DFT results

Q: What does r2SCAN+rVV10 give for orthorhombic C2ON2 (No. 36)?
A: The density is 2.03 g/cm³, the energy above competing phases is 524 meV/atom and the cohesive energy is 5.48 eV/atom.

Task: estimate the HSE06 hybrid DFT result for tetragonal MgBaSi (No. 129).
Answer: calculated band gap 0.00 eV

Task: estimate the an independent-particle absorption spectrum (r2SCAN+rVV10, shifted to HSE06's gap) result for Na2CdTe2 (Ibam).
Answer: electronic permittivity by independent particles 5.94, spread of the onset of absorption between polarisations 0.26 eV and calculated height of the onset of absorption above the band gap 0.10 eV

Task: estimate the r2SCAN meta-GGA result for tetragonal Al2Pt2Y (No. 139).
Answer: share of sunlight that a flat surface absorbs 30 %, plasmonic quality −ε1/ε2 at 633 nm 1.13, reflectance at 633 nm 72 %, transmittance of daylight through a film 10 nm thick 41 %, contrast of the reflectance between polarisations at 633 nm 7 points and mean ε2 of the transitions between bands from 800 to 2500 nm 35.4

Q: What does r2SCAN+rVV10 give for orthorhombic BeK2Se2 (No. 72)?
A: The net moment is 0.00 μB per atom.

Task: estimate the r2SCAN meta-GGA result for monoclinic Sr2SiS4 (No. 4) (remark: without LO-TO splitting).
Answer: top optical phonon 543 cm⁻¹

Task: estimate the optB86b-vdW result for rhombohedral Cu2Ca3S2F4 (No. 166).
Answer: volume 15.1 Å³ per atom

Task: estimate the HSE06 with spin-orbit coupling result for TlBS2 (R-3c).
Answer: calculated band gap 2.43 eV

Task: estimate the the Bethe-Salpeter equation (on r2SCAN's bands) result for monoclinic CsTaP2O8 (No. 12) (gap: G0W0).
Answer: binding energy of the lowest singlet exciton by the Bethe-Salpeter equation 1.455 eV, height of the first bright exciton above the lowest singlet 336 meV, separation of the lowest singlet from the first that isn't dark 295 meV, total oscillator strength of the first bright exciton 0.30 per nm³, best-polarised oscillator strength of the first bright exciton 0.9 per nm³ and height of the lowest singlet exciton above the lowest triplet 201.8 meV

Task: estimate the r2SCAN meta-GGA result for tetragonal SnAs (No. 107).
Answer: logarithmic mean energy of the phonons that couple in r2SCAN 12.5 meV, London penetration depth without defects in r2SCAN 32 nm, coherence length without defects in r2SCAN 7229 nm and product of λ and the phonons' mean square energy in r2SCAN 85 meV²

Task: estimate the r2SCAN meta-GGA result for monoclinic ScOF (No. 14) (remark: without LO-TO splitting).
Answer: top optical phonon 677 cm⁻¹

Q: What does r2SCAN meta-GGA give for orthorhombic NiY3 (No. 63)?
A: The width of the hyperbolic range of photon energy is 0.00 eV, the chroma C* is 2, the lightness L* is 75, the redness a* is 1, the yellowness b* is -2 and the least plasma energy over polarisations is 1.70 eV.

Task: estimate the r2SCAN+rVV10 result for orthorhombic BiBa2BrCl6 (No. 44).
Answer: static permittivity 30.8

Task: estimate the DFT (PBEsol) result for rhombohedral GaCu2Sr2 (No. 166).
Answer: logarithmic mean energy of the phonons that couple 9.2 meV and product of λ and the phonons' mean square energy 44 meV²

Task: estimate the r2SCAN meta-GGA result for Na2Ge3P3 (C2/m).
Answer: net moment 0.00 μB per atom

Q: What does DFT (PBEsol) give for cubic PdRhTiSc (No. 216)?
A: The logarithmic mean energy of the phonons that couple is 9.8 meV, the London penetration depth without defects is 55 nm, the coherence length without defects is 38 nm, the spread of the superconducting gap over the Fermi surface is 39 % and the product of λ and the phonons' mean square energy is 188 meV².

Task: estimate the r2SCAN meta-GGA result for K2W4O13 (P6).
Answer: volume 14.5 Å³ per atom

Q: What does anisotropic Eliashberg theory in PBEsol give for tetragonal ReLaPO (No. 129)?
A: The superconducting temperature by anisotropic Eliashberg theory is 5.2 K.

Task: estimate the r2SCAN+rVV10 result for orthorhombic TiSe3 (No. 63).
Answer: density 5.16 g/cm³, energy above competing phases 28 meV/atom and cohesive energy 4.21 eV/atom

Task: estimate the r2SCAN+rVV10, from the Fermi surface result for tetragonal Zr2SiPS2 (No. 115).
Answer: mean plasma frequency 4.19 eV

Q: What does r2SCAN, averaged at 300 K give for alpha-VBiPbO5?
A: The mean hole mass is 2.27 mₑ.

Q: What does r2SCAN meta-GGA give for Li8Y (I4/mmm)?
A: The volume is 22.7 Å³ per atom.

Task: estimate the HSE06 hybrid DFT result for CaCO3 (P21/m).
Answer: calculated least direct gap 6.53 eV

Task: estimate the r2SCAN meta-GGA result for Mg7HgTa4O18 (P3).
Answer: electronic permittivity by r2SCAN 3.88

Task: estimate the r2SCAN meta-GGA result for rhombohedral AlPdO2 (No. 166).
Answer: resistivity at 300 K 4.2 μΩ cm

Task: estimate the DFT (PBEsol) result for cuprostibite (Cu2Sb).
Answer: logarithmic mean energy of the phonons that couple 11.7 meV and product of λ and the phonons' mean square energy 61 meV²

Task: estimate the HSE06 hybrid DFT result for AlNaSi2O6 jadeite.
Answer: calculated least direct gap 7.43 eV

Task: estimate the r2SCAN meta-GGA result for LiNbS2 (R3m).
Answer: density 4.29 g/cm³, energy above competing phases 14 meV/atom and cohesive energy 4.97 eV/atom

Task: estimate the r2SCAN meta-GGA result for monoclinic V2HgO6 (No. 12).
Answer: electronic permittivity 5.72

Task: estimate the DFT (PBEsol) result for rhombohedral BiSnNi3S2 (No. 166).
Answer: resistivity at 300 K of a square wire 8 nm wide 37.3 μΩ cm

Task: estimate the r2SCAN+rVV10 result for tetragonal RaGe2Br6 (No. 123).
Answer: energy of formation -1.13 eV per atom

Task: estimate the r2SCAN meta-GGA result for monoclinic CsS2O4 (No. 14).
Answer: energy of formation -1.50 eV per atom